Simulation summary

DFT-r2SCAN predicts that Cu₃NbSe₄ (I4̄2m) has an ε_inf of 15.40.
DFT-r2SCAN gives LiAsF₆ (Fm3̄m) an ε_inf of 1.87.
DFT-r2SCAN gives SrCaIBr₃ (P2₁) an ε_inf of 3.49.
DFT-r2SCAN predicts that Na₃LuF₆ (P2₁/m) has an ε_inf of 2.05, a lowest optical phonon frequency ω_opt(Γ) of 59 1/cm and a top of the phonon spectrum at Γ with the LO–TO correction applied of 486 1/cm.
DFT-r2SCAN predicts that Lu₂Te₃ (Fddd) has an ε_inf of 8.59.
DFT-r2SCAN predicts that BaMg₂S₃ (Cc) has an ε_inf of 4.20, a lowest optical phonon frequency ω_opt(Γ) of 66 1/cm, a top of the phonon spectrum at Γ with the LO–TO correction applied of 413 1/cm and a mean polar phonon frequency of 144 1/cm.
DFT-r2SCAN gives Na₂S (R3m) an ε_inf of 3.38.
DFT-r2SCAN gives layered perovskite BaLa₄Ti₄O₁₅ an ε_inf of 5.59, a lowest optical phonon frequency ω_opt(Γ) of 46 1/cm, a top of the phonon spectrum at Γ with the LO–TO correction applied of 765 1/cm and a mean polar phonon frequency of 107 1/cm.
DFT-PBEsol gives HoBiCd₂O₆ (R3) an ε_inf of 5.53, a lowest optical phonon frequency ω_opt(Γ) of 88 1/cm and a top of the phonon spectrum at Γ with the LO–TO correction applied of 624 1/cm.
DFT-r2SCAN gives KSr₂Nb₃O₁₀ (Cmcm) an ε_inf of 4.16, a lowest optic-mode frequency ω_opt,min of -8 1/cm and a top of the phonon spectrum at Γ with the LO–TO correction applied of 946 1/cm.
DFT-r2SCAN gives LuBO₃ (R3) an ε_inf of 3.10, a lowest optical phonon frequency ω_opt(Γ) of 106 1/cm and a top of the phonon spectrum at Γ with the LO–TO correction applied of 1398 1/cm.
DFT-r2SCAN predicts that β-KBiS₂ has an ε_inf of 6.91, a lowest optical phonon frequency ω_opt(Γ) of 61 1/cm, a top of the phonon spectrum at Γ with the LO–TO correction applied of 271 1/cm and a mean polar phonon frequency of 69 1/cm.